Computed values

ωB97M-V//ωB97X-D3(BJ) gives the gas-phase dissociation GaH2(NEtMe)⁻ → GaH2⁻ + NEtMe (remark: not checked against measurements; the ion is at best metastable) a ΔE of dissociation at 0 K of 2.15 eV.
ωB97M-V//ωB97X-D3(BJ) predicts that the gas-phase dissociation GaCl2(OH2)⁻ (in loosely held pieces) → GaCl(OH2)⁻ (as loosely held pieces) + Cl (remark: not checked against measurements) has a ΔE of dissociation at 0 K of 4.99 eV.
ωB97M-V//ωB97X-D3(BJ) gives the gas-phase dissociation C2H3F⁺ → CHF + CH2⁺ (parent molecule: fluoroethylene) (remark: not checked against measurements) a ΔE of dissociation at 0 K of 7.12 eV.
ωB97M-V//ωB97X-D3(BJ) gives the gas-phase dissociation CF2BrI⁻ → CFBrI⁻ + F (remark: not checked against measurements) a ΔE of dissociation at 0 K of 3.93 eV.
ωB97M-V//ωB97X-D3(BJ) gives the TiCl₂(OH) + Cl⁺ dissociation channel of isolated TiCl₃(OH)⁺ (remark: not checked against measurements) a ΔE of dissociation at 0 K of 5.75 eV.
ωB97M-V//ωB97X-D3(BJ) gives the reaction CoBr(CO)⁺(g) → CoBr(g) + CO⁺(g) (remark: not checked against measurements; the double hybrid and the other functionals disagree) a ΔE of dissociation at 0 K of 7.06 eV.
ωB97M-V//ωB97X-D3(BJ) predicts that the gas-phase unimolecular decomposition of the TaCl₄(NC₄H₈) cation to the TaCl₄ cation and neutral NC₄H₈ (ligand: pyrrolidino) (remark: not checked against measurements) has a ΔE of dissociation at 0 K of 2.15 eV.
ωB97M-V//ωB97X-D3(BJ) gives the gas-phase dissociation MoEt⁻ → Mo + C2H5⁻ (remark: not checked against measurements) a ΔE of dissociation at 0 K of 2.65 eV.
ωB97M-V//ωB97X-D3(BJ) predicts that the gas-phase dissociation SnH(OMe)⁻ → Sn(OMe) + H⁻ (remark: not checked against measurements) has a ΔE of dissociation at 0 K of 2.80 eV.
ωB97M-V//ωB97X-D3(BJ) predicts that AlCl₂(SH)⁻(g) → AlCl₂⁻(g) + SH(g) (remark: not checked against measurements) has a ΔE of dissociation at 0 K of 2.64 eV.
ωB97M-V//ωB97X-D3(BJ) gives the gas-phase dissociation SnCp(OH)⁺ → SnCp⁺ + OH (remark: not checked against measurements) a ΔE of dissociation at 0 K of 1.13 eV.
ωB97M-V//ωB97X-D3(BJ) predicts that the fragmentation of gaseous ZnH⁺ to Zn⁺ and neutral H (remark: not checked against measurements) has a ΔE of dissociation at 0 K of 2.51 eV.
ωB97M-V//ωB97X-D3(BJ) gives the gas-phase dissociation SbMe2(NHMe)⁻ → SbMe2⁻ + NHMe (remark: not checked against measurements; the ion is at best metastable) a ΔE of dissociation at 0 K of 0.92 eV.
ωB97M-V//ωB97X-D3(BJ) predicts that the Al(AsH₃) + Cl⁺ dissociation channel of isolated AlCl(AsH₃)⁺ (remark: not checked against measurements) has a ΔE of dissociation at 0 K of 10.36 eV.
ωB97M-V//ωB97X-D3(BJ) gives the gas-phase dissociation AlMe2(SH)⁺ → AlMe(SH) + CH3⁺ (remark: not checked against measurements) a ΔE of dissociation at 0 K of 4.13 eV.
ωB97M-V//ωB97X-D3(BJ) gives the gas-phase dissociation SiF2(SMe)⁺ → SiF2 + SMe⁺ (remark: not checked against measurements) a ΔE of dissociation at 0 K of 3.22 eV.